Calculated properties

formula	symmetry	system	theory	remark	result
MoN	P63/mmc	-1.2% biaxial strain in the (10-10) plane	PET-OMAD-S (machine-learned potential)	-	energy relative to the unstrained structure 5.259 meV per atom; average in-plane stress (σxx + σyy)/2 (tensile > 0) -7.416 GPa
KTlI2	R3m	+4.5% uniaxial strain along [11-20], other dimensions held	r2SCAN+SOC	-	energy relative to the unstrained structure 4.785 meV per atom; axial stress under uniaxial loading (tensile positive) 0.744 GPa
B1 aluminum nitride	-	+1% biaxial strain parallel to (001)	MEAM (force field)	-	energy relative to the unstrained structure 2.665 meV per atom; average in-plane stress (σxx + σyy)/2 (tensile > 0) 4.838 GPa
vanadium monoselenide	P6_3/mmc, no. 194	uniaxial strain ε = +1% along [0001]	MACE-MPA-0 (machine-learned potential)	not the ground state	energy relative to the unstrained structure 0.304 meV per atom; axial stress under uniaxial loading (tensile positive) 0.551 GPa
BaCaS2	R-3m	-0.8% biaxial strain in the (0001) plane	WC	-	energy relative to the unstrained structure 0.972 meV per atom; average in-plane stress (σxx + σyy)/2 (tensile > 0) -0.730 GPa
Ca3SnF2	Cmcm, no. 63	+1.6% biaxial strain parallel to (001)	WC	-	energy relative to the unstrained structure 2.715 meV per atom; average in-plane stress (σxx + σyy)/2 (tensile > 0) 1.183 GPa
Ga6AlAsSb6	Imm2	-1% uniaxial strain along [100]	SG4	-	energy relative to the unstrained structure 0.788 meV per atom; axial stress under uniaxial loading (tensile positive) -0.861 GPa
magnesite (magnesium carbonate)	-	-0.75% biaxial strain parallel to (0001)	PET-OMat-S (machine-learned potential)	-	energy relative to the unstrained structure 1.023 meV per atom; average in-plane stress (σxx + σyy)/2 (tensile > 0) -2.271 GPa
Ge2S3	R-3	+1% uniaxial strain along [0001]	r2SCAN+rVV10	-	energy relative to the unstrained structure 0.085 meV per atom; axial stress under uniaxial loading (tensile positive) 0.108 GPa
Lu2RuNi3	R-3m, no. 166	(10-10) in-plane biaxial strain of -3.6%, no out-of-plane cell relaxation	PET-OMat-S (machine-learned potential)	-	energy relative to the unstrained structure 44.41 meV per atom; average in-plane stress (σxx + σyy)/2 (tensile > 0) -14.20 GPa
rock-salt ZnO	Fm-3m	+5.4% shear strain between [110] and [001]	MACE-MPA-0+D3(BJ) (machine-learned potential)	-	energy relative to the unstrained structure 8.042 meV per atom; shear stress τ 4.742 GPa
LiGaSSe	I2_12_12_1, no. 24	-3% biaxial strain parallel to (010)	DFT (r2SCAN)	-	energy relative to the unstrained structure 8.780 meV per atom; average in-plane stress (σxx + σyy)/2 (tensile > 0) -2.257 GPa